Simulation summary

r2SCAN+rVV10 with HSE06 band edges run on hexagonal V2AlC(0001)/rhombohedral Ga2O3(0001) Schottky contact (remark: this method failed a lab check: a barrier's change between two metals on one substrate) finished: electron barrier = 0.18 eV, hole barrier = 4.45 eV
r2SCAN+rVV10 with HSE06 band edges run on monoclinic NbSb2(001)/tetragonal PbTiO3(100) Schottky contact (remark: this method failed a lab check: a barrier's change between two metals on one substrate) finished: electron barrier = 0.28 eV, hole barrier = 2.57 eV
r2SCAN+rVV10 with HSE06 band edges run on zinc blende-type BN(110)–Mo(110) interface finished: electron barrier = 3.06 eV
r2SCAN+rVV10 with HSE06 band edges run on orthorhombic CrB(111)/orthorhombic Sc2Se3(001) Schottky contact (remark: this method failed a lab check: a barrier's change between two metals on one substrate) finished: electron barrier = 0.38 eV, hole barrier = 0.87 eV
r2SCAN with HSE06 band edges run on interface between Ru and InAlAs2(001) (remark: this method failed a lab check: a barrier's change between two contacts on one III–V crystal; this method failed a lab check: a barrier's change between two nitrides or other such compounds on Si or Ge) finished: electron barrier = 0.62 eV, hole barrier = 0.74 eV
r2SCAN with HSE06 band edges run on interface between GdB2 and 6H-SiC(0001) (remark: this method failed its lab check; 4f levels left out) finished: electron barrier = 1.12 eV, hole barrier = 1.79 eV
r2SCAN with HSE06 band edges run on interface between LaC2 and AlSb(001) (remark: this method failed its lab check) finished: electron barrier = 0.51 eV, hole barrier = 1.06 eV
r2SCAN with HSE06 band edges run on interface between Pd and CdSe(0001) (remark: this method failed a lab check: a barrier's change between two contacts on one III–V crystal; this method failed a lab check: a barrier's change between two nitrides or other such compounds on Si or Ge) finished: electron barrier = 0.08 eV, hole barrier = 1.33 eV; vs measured: Pd on CdSe: Schottky barrier for electrons 0.42 eV (n-type)
r2SCAN with HSE06 band edges run on interface between ScPd2Ga and InAlP2(001) (remark: this method failed its lab check) finished: electron barrier = 0.92 eV, hole barrier = 1.32 eV
r2SCAN+rVV10 with HSE06 band edges run on cubic LuRh2(111)/TiO2(101) [P4_2/mnm] Schottky contact (remark: this method failed a lab check: a barrier's change between two metals on one substrate) finished: electron barrier = 0.43 eV, hole barrier = 2.94 eV
r2SCAN+rVV10 with HSE06 band edges run on cubic SrPd2(100)/tetragonal SnO(001) Schottky contact (remark: this method failed a lab check: a barrier's change between two metals on one substrate) finished: electron barrier = -0.27 eV, hole barrier = 0.51 eV
r2SCAN with hybrid band edges run on a-Ta0.6Dy0.4O2.1/GaN (remark: a learned potential made the glass; this method failed a lab check: barrier for electrons; 4f levels left out) finished: electron barrier = 1.607 eV